compound & system & functional & remark & result \\
\hline
bare Cu(100) substrate & ordered monolayer of the phosphonic acid C12H11O3P (R-PO(OH)2 → RPO3H* + ½ H2, R = biphenyl-4-yl), 2-molecule cell, 4.51 molecules/nm² & rev-vdW-DF2 & not checked against measurements & reaction energy per molecule (from the uncoated surface and the gas, negative if favourable) -2.31 eV; reaction energy per area (from the uncoated surface and the gas, negative if favourable) -10.4 eV/nm²; work function of the uncoated surface 4.81 eV \\
bare Au(111) & ordered monolayer of the thiol C11H24S (R-SH → RS* + ½ H2, R = undecyl), 3.92 molecules per nm², 2 per cell & optB88-vdW on rev-vdW-DF2 geometries & not checked against measurements; without the metal adatoms that real thiolates bind; without the herringbone reconstruction & reaction energy per molecule (from the uncoated surface and the gas, negative if favourable) -1.73 eV \\
clean monoclinic HfO$_2$(001) & ordered monolayer of the carboxylic acid C13H26O2 (R-COOH → RCOO* + H*, R = dodecyl, H* on a surface anion), 2-molecule cell, 2.53 molecules/nm² & r2SCAN+rVV10 on rev-vdW-DF2 geometries & not checked against measurements; includes a rearrangement of the surface & reaction energy per molecule (from the uncoated surface and the gas, negative if favourable) -3.76 eV \\
unfunctionalized Cu$_2$O(111) & ordered monolayer of the phosphonic acid C6H2F5O3P (R-PO(OH)2 → RPO3H* + H*, R = pentafluorophenyl, H* on a surface anion), 2-molecule cell, 2.15 molecules/nm² & rev-vdW-DF2 & not checked against measurements; a non-stoichiometric surface may be more stable; a proton has passed between the heads, so the equation gives their average form; includes a rearrangement of the surface & reaction energy per molecule (from the uncoated surface and the gas, negative if favourable) -2.60 eV; reaction energy per area (from the uncoated surface and the gas, negative if favourable) -5.6 eV/nm² \\
clean monoclinic WO$_3$(001) & ordered monolayer of the alcohol C4H10O (R-OH → RO* + H*, R = butyl, H* on a surface anion), 1-molecule cell, 1.84 molecules/nm² & BEEF-vdW on rev-vdW-DF2 geometries & not checked against measurements; protons moved, so the layer isn't quite the equation's product & reaction energy per molecule (from the uncoated surface and the gas, negative if favourable) -1.03 eV \\
bare Mo(110) substrate & ordered monolayer of the carboxylic acid C13H10O2 (R-COOH → RCOO* + ½ H2, R = biphenyl-4-yl), 2-molecule cell, 4.09 molecules/nm² & optB88-vdW on rev-vdW-DF2 geometries & not checked against measurements; a carboxylate has bent over, and binds through its carbon too & reaction energy per molecule (from the uncoated surface and the gas, negative if favourable) -3.18 eV \\
hydroxyl-terminated α-Al$_2$O$_3$(0001) (bridging OH, 15.3 nm⁻²) & ordered monolayer of the silanetriol C2H8O3Si (O-H* + R-Si(OH)3 → O-Si(OH)2R* + H2O, R = ethyl), 1-molecule cell, 5.11 molecules/nm² & r2SCAN+rVV10 on rev-vdW-DF2 geometries & not checked against measurements; the silanes aren't cross-linked & reaction energy per molecule (from the uncoated surface and the gas, negative if favourable) -0.15 eV \\
clean TiO$_2$ anatase (101) & ordered monolayer of the amine C6H7N (R-NH2 → RNH2*, R = phenyl), 2-molecule cell, 5.17 molecules/nm² & rev-vdW-DF2 & not checked against measurements & reaction energy per molecule (from the uncoated surface and the gas, negative if favourable) -1.00 eV; reaction energy per area (from the uncoated surface and the gas, negative if favourable) -5.2 eV/nm² \\
bare W(110) substrate & ordered monolayer of the carboxylic acid C9H18O2 (R-COOH → RCOO* + ½ H2, R = octyl), 1-molecule cell, 4.72 molecules/nm² & BEEF-vdW on rev-vdW-DF2 geometries & not checked against measurements & reaction energy per molecule (from the uncoated surface and the gas, negative if favourable) -2.42 eV; work function of the uncoated surface 5.07 eV \\
bare Ru(0001) & ordered monolayer of the phosphonic acid C8H19O3P (R-PO(OH)2 → RPO3* + H2, R = octyl), 4.54 molecules per nm², 2 per cell & BEEF-vdW on rev-vdW-DF2 geometries & not checked against measurements & reaction energy per molecule (from the uncoated surface and the gas, negative if favourable) -1.79 eV; work function of the uncoated surface 5.23 eV \\
bare Ta(110) substrate & ordered monolayer of the carboxylic acid C9H18O2 (R-COOH → RCOO* + ½ H2, R = octyl), 1-molecule cell, 4.35 molecules/nm² & r2SCAN+rVV10 on rev-vdW-DF2 geometries & not checked against measurements; a carboxylate has bent over, and binds through its carbon too & reaction energy per molecule (from the uncoated surface and the gas, negative if favourable) -4.32 eV \\
bare Co(0001) substrate & ordered monolayer of the phosphonic acid C8H19O3P (R-PO(OH)2 → RPO3H* + ½ H2, R = octyl), 1-molecule cell, 3.81 molecules/nm² & rev-vdW-DF2 & not checked against measurements & reaction energy per molecule (from the uncoated surface and the gas, negative if favourable) -2.22 eV; reaction energy per area (from the uncoated surface and the gas, negative if favourable) -8.5 eV/nm²; work function of the uncoated surface 5.22 eV \\
H-passivated Si(111) surface with one H per top-layer Si & ordered monolayer of the alkene C4H8 (Si-H* + R-CH=CH2 → Si-CH2CH2R*, R = ethyl), 2-molecule cell, 3.13 molecules/nm² & optB88-vdW on rev-vdW-DF2 geometries & not checked against measurements & reaction energy per molecule (from the uncoated surface and the gas, negative if favourable) -1.56 eV \\